Simulation summary

Crystal  Space group  Functional  Remark  Atomic volume [Å^3/atom]
LiAgMoO4  I-4  PET-MAD-S 1.6 (machine-learned potential)  -  15.9
BaSrScTiO6  F-43m  OFR2  -  13.1
TiNbCN  I4_1md  SevenNet-0 (machine-learned potential)  -  10.6
BiSF  P6_3mc  PET-MAD-S 1.6+D3(BJ) (machine-learned potential)  -  21.4
Sc3AsTe3  P2_1/m  SevenNet-0 (machine-learned potential)  -  27.0
CuAgCdGeS2Se2  C2  HSE  -  23.2
Rb4SbAsSn2H2  Pm  PET-OMat-S (machine-learned potential)  -  34.6
LaNiO6I  P312  GGA-PBEsol  -  13.3
La3MoW2N6  C2/m  GGA-PBEsol  doubtful: it relaxed to a cell whose proportions differ from the given one's by over 8%  14.0
Zn3SSeTe  Imm2  GGA-PBEsol  -  23.0
Ti12Al2SnPb  P3m1  PET-OMAD-S (machine-learned potential)  -  16.9
ZrAuAl  F-43m  N12  -  20.3
SrCa3Pd4P4  Pmm2  GGA-PBEsol  -  19.9
FeCoRu2Ga4  I4mm  GGA-PBEsol  -  12.5
Rb2Tl3AgO2S  Pmm2  GGA-PBEsol  -  28.7
Y6Rh5Pd  Cmmm  r²SCAN  -  20.2